A film, in (100) orientation, of Rb2NaMnF6 (thickness ≈ 12 Å, H substituted for the outermost F) was studied in r2SCAN, where its E_vac − E_VBM equals 4.25 eV.
Within HISS, a tellurium-on-selenium substitution (site 1 of 3) in a sheet of Hf2SSe3 (1-in-18 replacement) is found to have an E_vac − E_VBM of 6.50 eV.
Within HSE06, the (110) surface of AuSn4Sb3 (Pmn21) (12.0 Å film) is found to have an E_vac − E_VBM of 4.63 eV.
The (11-20) surface of KTe (P63/mmc) (13.9 Å film) was studied in N12, where its E_vac − E_VBM equals 3.50 eV.
The (010) surface of Ga6P5Sb (Cm) (5.9 Å film) was studied in HISS, where its E_vac − E_VBM equals 5.32 eV.
the BaV2CoO8(10-10) surface (P-3) (film 13.4 angstroms in thickness) was studied in r2SCAN+rVV10, where its E_vac − E_VBM equals 7.31 eV.
the In3NP2(110) surface (Cmc21) (film 11.5 angstroms in thickness) was studied in PBEsol, where its E_vac − E_VBM equals 5.26 eV.
Within r2SCAN, the (010) surface of TlAuI6 (C2/m) (11.2 Å film) is found to have an E_vac − E_VBM of 6.11 eV.
Within TASK, the Mg2SeTe(11-20) surface (R-3m) (film 6.0 angstroms in thickness) is found to have an E_vac − E_VBM of 4.45 eV.
the K2NaScF6(100) surface (I4/m) (film 11.9 angstroms in thickness) was studied in r2SCAN, where its E_vac − E_VBM equals 7.11 eV.
A (110)-oriented surface of cobalt pyrovanadate (Co2V2O7) (C2/m) (film 9.8 angstroms in thickness) was studied in r2SCAN, where its E_vac − E_VBM equals 6.30 eV.
Within r2SCAN, the InGaTe3(010) surface (Cc) (film 12.8 angstroms in thickness) is found to have an E_vac − E_VBM of 5.47 eV.
Within PBEsol, a (100) film of Na2Tl3Br5 (about 13 Å thick (on the ordered crystal's own axes)) is found to have an E_vac − E_VBM of 5.62 eV.
Within r2SCAN, the MgZn4S4Se(100) surface (Imm2) (film 3.9 angstroms in thickness) is found to have an E_vac − E_VBM of 6.14 eV.
Within r2SCAN+rVV10, a freestanding sheet of hafnium disulfide (HfS2) (R-3m) (3 layers thick) is found to have an E_vac − E_VBM of 6.69 eV.
Within BEEF-vdW, the SrAuAs(110) surface (I41md) (film 12.4 angstroms in thickness) is found to have an E_vac − E_VBM of 3.95 eV.
the Ni5O8(100) surface (C2/m) (film 13.5 angstroms in thickness) was studied in r2SCAN (remark: not the ground state), where its E_vac − E_VBM equals 5.53 eV.
The (100) surface of Tl2HgSnTe4 (I-42m) (4.2 Å film) was studied in optB88-vdW, where its E_vac − E_VBM equals 5.15 eV.
Within HSE06, the MgCd2Zn2S5(010) surface (Cm) (film 5.9 angstroms in thickness) is found to have an E_vac − E_VBM of 6.64 eV.
A sheet of CaTlTeI was studied in HSE06 (remark: doubtful), where its E_vac − E_VBM equals 6.44 eV.
The (010) surface of KRuO3 (P21/c) (8.2 Å film) was studied in r2SCAN, where its E_vac − E_VBM equals 4.85 eV.
The (11-20) surface of La2PAs (R-3m) (4.3 Å film) was studied in r2SCAN, where its E_vac − E_VBM equals 3.72 eV.
the CsAsH2(010) surface (Cm) (film 14.8 angstroms in thickness) was studied in r2SCAN, where its E_vac − E_VBM equals 3.47 eV.
Within HSE06, the Bi4SeTe5(010) surface (C2/m) (film 8.7 angstroms in thickness) is found to have an E_vac − E_VBM of 5.24 eV.
A freestanding sheet of NiCO5 (P1) (1 monolayer) was studied in LDA+U (remark: doubtful: the run may have ended in a false, metastable or unconverged electronic or spin state), where its E_vac − E_VBM equals 6.63 eV.
Within HISS, the RbAgH2Br4(100) surface (I222) (film 9.2 angstroms in thickness) is found to have an E_vac − E_VBM of 6.65 eV.
the ilmenite-type sodium manganese trichloride(10-11) surface (film 10.8 angstroms in thickness) was studied in r2SCAN+rVV10, where its E_vac − E_VBM equals 5.80 eV.
the Sr2Sc2O5(110) surface (C2/m) (film 7.7 angstroms in thickness) was studied in SCAN, where its E_vac − E_VBM equals 4.11 eV.
the Tl6SePo2(001) surface (C2/m) (film 8.2 angstroms in thickness) was studied in HSE06, where its E_vac − E_VBM equals 4.28 eV.
Within HSE06, a sheet of CuBiSeTe is found to have an E_vac − E_VBM of 5.35 eV.
Within r2SCAN, the K2NaIrH6(110) surface (Fm-3m) (film 5.7 angstroms in thickness) is found to have an E_vac − E_VBM of 4.04 eV.
Within HSE12s, a freestanding sheet of LiO2Cl (P42/ncm) (1 monolayer) is found to have an E_vac − E_VBM of 6.42 eV.